Simulation summary

Calculations on a pair of neutral Ne and Tc atoms in vacuum (most stable electronic state found, E = 0 for the dissociated atoms) with scalar-relativistic ωB97M-V (remark: not checked against measurements) yield a two-body interaction energy at 0.2 Å separation of 8128.3 eV, a two-body interaction energy at 0.25 Å separation of 5042.0 eV, a two-body interaction energy at 0.3 Å separation of 3282.2 eV, a two-body interaction energy at 0.35 Å separation of 2241.5 eV, a two-body interaction energy at 0.4 Å separation of 1597.0 eV and a two-body interaction energy at 0.45 Å separation of 1172.0 eV.
With scalar-relativistic LDA, we obtain for a pair of neutral Si and Tl atoms in vacuum (most stable electronic state found, E = 0 for the dissociated atoms) (remark: not checked against measurements) a two-body interaction energy at 0.6 Å separation of 924.2 eV, a two-body interaction energy at 0.7 Å separation of 555.2 eV, a two-body interaction energy at 0.8 Å separation of 343.6 eV and a two-body interaction energy at 0.9 Å separation of 213.6 eV.
With scalar-relativistic ωB97M-V, we obtain for a pair of neutral H and N atoms in vacuum (most stable electronic state found, E = 0 for the dissociated atoms) (remark: not checked against measurements) a two-body interaction energy at 0.05 Å separation of 1539.7 eV, a two-body interaction energy at 0.07 Å separation of 1000.0 eV, a two-body interaction energy at 0.1 Å separation of 616.2 eV, a two-body interaction energy at 0.125 Å separation of 447.7 eV, a two-body interaction energy at 0.15 Å separation of 340.3 eV and a two-body interaction energy at 0.2 Å separation of 212.6 eV.
Calculations on an isolated pair of neutral Nb and Ag atoms (lowest electronic state found, relative to the separate atoms) with scalar-relativistic CCSD(T) (remark: not checked against measurements) yield a two-body interaction energy at 1 Å separation of 203.2 eV, a two-body interaction energy at 1.1 Å separation of 127.8 eV, a two-body interaction energy at 1.2 Å separation of 81.87 eV, a two-body interaction energy at 1.3 Å separation of 52.95 eV, a two-body interaction energy at 1.4 Å separation of 34.37 eV and a two-body interaction energy at 1.5 Å separation of 22.24 eV.
Calculations on a pair of neutral Zn and Pt atoms in vacuum (most stable electronic state found, E = 0 for the dissociated atoms) with scalar-relativistic PBE0 (remark: not checked against measurements) yield a two-body interaction energy at 0.35 Å separation of 8138.5 eV, a two-body interaction energy at 0.4 Å separation of 5537.0 eV, a two-body interaction energy at 0.45 Å separation of 3899.4 eV, a two-body interaction energy at 0.5 Å separation of 2803.3 eV, a two-body interaction energy at 0.6 Å separation of 1471.2 eV and a two-body interaction energy at 0.7 Å separation of 805.0 eV.
With scalar-relativistic PBE0, we obtain for an isolated pair of neutral V and Cr atoms (lowest electronic state found, relative to the separate atoms) (remark: not checked against measurements) a two-body interaction energy at 1.8 Å separation of -0.266 eV.
Calculations on a pair of neutral Be and I atoms in vacuum (most stable electronic state found, E = 0 for the dissociated atoms) with scalar-relativistic ωB97M-V (remark: not checked against measurements) yield a two-body interaction energy at 0.125 Å separation of 9672.5 eV, a two-body interaction energy at 0.15 Å separation of 7066.0 eV, a two-body interaction energy at 0.2 Å separation of 4171.9 eV, a two-body interaction energy at 0.25 Å separation of 2631.4 eV, a two-body interaction energy at 0.35 Å separation of 1206.5 eV and a two-body interaction energy at 0.4 Å separation of 872.6 eV.
With scalar-relativistic r²SCAN, we obtain for a pair of neutral Na and Al atoms in vacuum (most stable electronic state found, E = 0 for the dissociated atoms) (remark: not checked against measurements) a two-body interaction energy at 0.8 Å separation of 93.70 eV, a two-body interaction energy at 0.9 Å separation of 57.32 eV, a two-body interaction energy at 1 Å separation of 36.46 eV, a two-body interaction energy at 1.1 Å separation of 24.20 eV, a two-body interaction energy at 1.2 Å separation of 16.74 eV and a two-body interaction energy at 1.3 Å separation of 12.01 eV.
With scalar-relativistic PBE0, we obtain for an isolated pair of neutral K and Ca atoms (lowest electronic state found, relative to the separate atoms) (remark: not checked against measurements) a two-body interaction energy at 1.1 Å separation of 68.08 eV, a two-body interaction energy at 1.2 Å separation of 48.59 eV, a two-body interaction energy at 1.3 Å separation of 35.07 eV, a two-body interaction energy at 1.4 Å separation of 25.52 eV, a two-body interaction energy at 1.5 Å separation of 18.68 eV and a two-body interaction energy at 1.6 Å separation of 13.77 eV.
With scalar-relativistic r²SCAN, we obtain for a pair of neutral Sr and Y atoms in vacuum (most stable electronic state found, E = 0 for the dissociated atoms) (remark: not checked against measurements) a two-body interaction energy at 0.3 Å separation of 9315.2 eV, a two-body interaction energy at 0.35 Å separation of 6211.3 eV, a two-body interaction energy at 0.4 Å separation of 4346.3 eV, a two-body interaction energy at 0.45 Å separation of 3181.5 eV, a two-body interaction energy at 0.5 Å separation of 2292.7 eV and a two-body interaction energy at 0.6 Å separation of 1242.1 eV.
With scalar-relativistic ωB97M-V, we obtain for an isolated pair of neutral Ne and Ru atoms (lowest electronic state found, relative to the separate atoms) (remark: not checked against measurements) a two-body interaction energy at 0.5 Å separation of 878.0 eV, a two-body interaction energy at 0.6 Å separation of 476.8 eV, a two-body interaction energy at 0.7 Å separation of 273.2 eV, a two-body interaction energy at 0.8 Å separation of 167.0 eV, a two-body interaction energy at 0.9 Å separation of 106.4 eV and a two-body interaction energy at 1 Å separation of 68.89 eV.
With scalar-relativistic PBE0, we obtain for an isolated pair of neutral Kr and Mo atoms (lowest electronic state found, relative to the separate atoms) (remark: not checked against measurements) a two-body interaction energy at 3.5 Å separation of 0.040 eV.
With scalar-relativistic ωB97M-V, we obtain for a pair of neutral I and W atoms in vacuum (most stable electronic state found, E = 0 for the dissociated atoms) (remark: not checked against measurements; lacks spin-orbit coupling, which matters here) a two-body interaction energy at 2 Å separation of 2.114 eV, a two-body interaction energy at 2.2 Å separation of -1.334 eV and a two-body interaction energy at 2.4 Å separation of -2.721 eV.
Calculations on a pair of neutral Zr and Ag atoms in vacuum (most stable electronic state found, E = 0 for the dissociated atoms) with scalar-relativistic ωB97M-V (remark: not checked against measurements) yield a two-body interaction energy at 1.3 Å separation of 53.12 eV, a two-body interaction energy at 1.4 Å separation of 34.61 eV, a two-body interaction energy at 1.5 Å separation of 22.61 eV, a two-body interaction energy at 1.6 Å separation of 14.78 eV, a two-body interaction energy at 1.8 Å separation of 6.127 eV and a two-body interaction energy at 2 Å separation of 2.079 eV.
Calculations on a pair of neutral Ag and Cs atoms in vacuum (most stable electronic state found, E = 0 for the dissociated atoms) with scalar-relativistic CCSD(T) (remark: not checked against measurements) yield a two-body interaction energy at 0.45 Å separation of 4757.2 eV, a two-body interaction energy at 0.5 Å separation of 3526.4 eV, a two-body interaction energy at 0.6 Å separation of 1993.4 eV, a two-body interaction energy at 0.7 Å separation of 1165.7 eV, a two-body interaction energy at 0.8 Å separation of 728.4 eV and a two-body interaction energy at 0.9 Å separation of 463.8 eV.
With scalar-relativistic PBE0, we obtain for an isolated pair of neutral He and Kr atoms (lowest electronic state found, relative to the separate atoms) (remark: the same calculation in r2SCAN missed its lab check on noble gases' repulsion below 80 eV) a two-body interaction energy at 0.7 Å separation of 72.96 eV, a two-body interaction energy at 0.8 Å separation of 48.66 eV, a two-body interaction energy at 0.9 Å separation of 34.52 eV, a two-body interaction energy at 1 Å separation of 25.32 eV, a two-body interaction energy at 1.1 Å separation of 18.62 eV and a two-body interaction energy at 1.2 Å separation of 13.72 eV.
Calculations on an isolated pair of neutral Al and Re atoms (lowest electronic state found, relative to the separate atoms) with scalar-relativistic CCSD(T) (remark: not checked against measurements; lacks spin-orbit coupling, which matters here) yield a two-body interaction energy at 0.9 Å separation of 182.2 eV, a two-body interaction energy at 1 Å separation of 115.8 eV, a two-body interaction energy at 1.1 Å separation of 74.53 eV, a two-body interaction energy at 1.2 Å separation of 48.61 eV, a two-body interaction energy at 1.3 Å separation of 32.09 eV and a two-body interaction energy at 1.4 Å separation of 21.08 eV.
Calculations on a pair of neutral Fe and Lu atoms in vacuum (most stable electronic state found, E = 0 for the dissociated atoms) with scalar-relativistic MP2 (remark: not checked against measurements; less sure, as one determinant describes the pair poorly) yield a two-body interaction energy at 1.8 Å separation of 2.384 eV.
Calculations on an isolated pair of neutral Ni and Sn atoms (lowest electronic state found, relative to the separate atoms) with scalar-relativistic Hartree-Fock (remark: not checked against measurements) yield a two-body interaction energy at 2.2 Å separation of 0.822 eV.
Calculations on a pair of neutral Mn and La atoms in vacuum (most stable electronic state found, E = 0 for the dissociated atoms) with scalar-relativistic MP2 (remark: not checked against measurements; less sure, as one determinant describes the pair poorly; far from CCSD(T), as second order isn't enough) yield a two-body interaction energy at 1.8 Å separation of -3.580 eV and a two-body interaction energy at 2 Å separation of -2.046 eV.
Calculations on a pair of neutral Ni and Bi atoms in vacuum (most stable electronic state found, E = 0 for the dissociated atoms) with scalar-relativistic CCSD(T) (remark: not checked against measurements; lacks spin-orbit coupling, which matters here) yield a two-body interaction energy at 1.6 Å separation of 11.60 eV, a two-body interaction energy at 1.8 Å separation of 3.266 eV and a two-body interaction energy at 2.2 Å separation of -1.225 eV.
Calculations on a pair of neutral B and Xe atoms in vacuum (most stable electronic state found, E = 0 for the dissociated atoms) with scalar-relativistic PBE0 (remark: not checked against measurements) yield a two-body interaction energy at 1.6 Å separation of 6.616 eV, a two-body interaction energy at 1.8 Å separation of 3.141 eV, a two-body interaction energy at 2 Å separation of 1.508 eV, a two-body interaction energy at 2.2 Å separation of 0.708 eV, a two-body interaction energy at 2.4 Å separation of 0.307 eV and a two-body interaction energy at 2.6 Å separation of 0.110 eV.
Calculations on a pair of neutral Be and Cu atoms in vacuum (most stable electronic state found, E = 0 for the dissociated atoms) with scalar-relativistic CCSD(T) (remark: not checked against measurements) yield a two-body interaction energy at 0.8 Å separation of 48.43 eV, a two-body interaction energy at 0.9 Å separation of 29.37 eV, a two-body interaction energy at 1 Å separation of 18.38 eV, a two-body interaction energy at 1.1 Å separation of 11.68 eV, a two-body interaction energy at 1.2 Å separation of 7.343 eV and a two-body interaction energy at 1.3 Å separation of 4.421 eV.
Calculations on a pair of neutral K and Zr atoms in vacuum (most stable electronic state found, E = 0 for the dissociated atoms) with scalar-relativistic Hartree-Fock (remark: not checked against measurements) yield a two-body interaction energy at 0.6 Å separation of 809.0 eV, a two-body interaction energy at 0.7 Å separation of 506.5 eV, a two-body interaction energy at 0.8 Å separation of 325.6 eV, a two-body interaction energy at 0.9 Å separation of 211.2 eV, a two-body interaction energy at 1 Å separation of 140.2 eV and a two-body interaction energy at 1.1 Å separation of 95.23 eV.
With scalar-relativistic PBE0, we obtain for a pair of neutral He and Ni atoms in vacuum (most stable electronic state found, E = 0 for the dissociated atoms) (remark: not checked against measurements) a two-body interaction energy at 0.6 Å separation of 65.91 eV, a two-body interaction energy at 0.7 Å separation of 38.25 eV, a two-body interaction energy at 0.8 Å separation of 22.25 eV, a two-body interaction energy at 0.9 Å separation of 12.86 eV, a two-body interaction energy at 1 Å separation of 7.423 eV and a two-body interaction energy at 1.1 Å separation of 4.362 eV.
Calculations on a pair of neutral H and C atoms in vacuum (most stable electronic state found, E = 0 for the dissociated atoms) with scalar-relativistic r²SCAN (remark: not checked against measurements) yield a two-body interaction energy at 0.05 Å separation of 1333.6 eV, a two-body interaction energy at 0.07 Å separation of 867.3 eV, a two-body interaction energy at 0.1 Å separation of 535.3 eV, a two-body interaction energy at 0.125 Å separation of 390.1 eV, a two-body interaction energy at 0.15 Å separation of 298.2 eV and a two-body interaction energy at 0.2 Å separation of 189.9 eV.
With scalar-relativistic CCSD(T), we obtain for a pair of neutral C and Ta atoms in vacuum (most stable electronic state found, E = 0 for the dissociated atoms) (remark: not checked against measurements) a two-body interaction energy at 0.5 Å separation of 665.4 eV, a two-body interaction energy at 0.6 Å separation of 369.8 eV and a two-body interaction energy at 0.7 Å separation of 211.1 eV.
With scalar-relativistic CCSD(T), we obtain for a pair of neutral Co and Sr atoms in vacuum (most stable electronic state found, E = 0 for the dissociated atoms) (remark: not checked against measurements; less sure, as one determinant describes the pair poorly) a two-body interaction energy at 1.6 Å separation of 5.308 eV, a two-body interaction energy at 1.8 Å separation of 2.412 eV and a two-body interaction energy at 2 Å separation of 1.258 eV.
Calculations on a pair of neutral Se and Xe atoms in vacuum (most stable electronic state found, E = 0 for the dissociated atoms) with scalar-relativistic MP2 (remark: not checked against measurements) yield a two-body interaction energy at 2.4 Å separation of 0.946 eV, a two-body interaction energy at 2.6 Å separation of 0.812 eV, a two-body interaction energy at 2.8 Å separation of 0.554 eV, a two-body interaction energy at 3 Å separation of 0.260 eV, a two-body interaction energy at 3.25 Å separation of 0.082 eV and a two-body interaction energy at 3.5 Å separation of 0.008 eV.
With scalar-relativistic r²SCAN, we obtain for a pair of neutral Li and Hg atoms in vacuum (most stable electronic state found, E = 0 for the dissociated atoms) (remark: not checked against measurements) a two-body interaction energy at 1.5 Å separation of 6.031 eV, a two-body interaction energy at 1.6 Å separation of 4.262 eV, a two-body interaction energy at 1.8 Å separation of 2.114 eV, a two-body interaction energy at 2 Å separation of 0.903 eV, a two-body interaction energy at 2.2 Å separation of 0.276 eV and a two-body interaction energy at 2.4 Å separation of -0.032 eV.
Calculations on a pair of neutral Kr and Sn atoms in vacuum (most stable electronic state found, E = 0 for the dissociated atoms) with scalar-relativistic Hartree-Fock (remark: not checked against measurements) yield a two-body interaction energy at 0.3 Å separation of 10677.7 eV, a two-body interaction energy at 0.35 Å separation of 7285.3 eV, a two-body interaction energy at 0.4 Å separation of 5130.4 eV, a two-body interaction energy at 0.45 Å separation of 3616.7 eV, a two-body interaction energy at 0.5 Å separation of 2632.7 eV and a two-body interaction energy at 0.6 Å separation of 1508.9 eV.
Calculations on a pair of neutral Pd and I atoms in vacuum (most stable electronic state found, E = 0 for the dissociated atoms) with scalar-relativistic LDA (remark: not checked against measurements) yield a two-body interaction energy at 1.4 Å separation of 42.44 eV, a two-body interaction energy at 1.5 Å separation of 25.89 eV, a two-body interaction energy at 1.6 Å separation of 15.19 eV, a two-body interaction energy at 1.8 Å separation of 3.739 eV, a two-body interaction energy at 2 Å separation of -0.950 eV and a two-body interaction energy at 2.2 Å separation of -2.646 eV.